Computed values

When lithium incorporated on the gallium sublattice complexed with indium incorporated on the gallium sublattice in wurtzite GaN (charge -2, Cs symmetry, local vibrational mode: the 7th highest of 9, in a phonon gap) is calculated with r2SCAN (remark: its lab check passed, but had no case like this), the change in harmonic vibrational wavenumber on substituting ⁶Li for ⁷Li in the defect is 9.1 cm^-1 and the harmonic wavenumber shift Δν for ¹⁵N-for-¹⁴N substitution at one nitrogen atom 2.03 Å from the defect's lithium is -3.6 cm^-1.
When phosphorus incorporated on the selenium sublattice complexed with oxygen incorporated on the selenium sublattice in 2H-WSe$_{2}$ (space group P6$_{3}$/mmc) (2H polytype, at the measured lattice, charge -1, C3v symmetry, local vibrational mode: the highest of 5) is calculated with r2SCAN, the harmonic ¹⁶O → ¹⁸O isotope shift for the defect O atom is -27.9 cm^-1.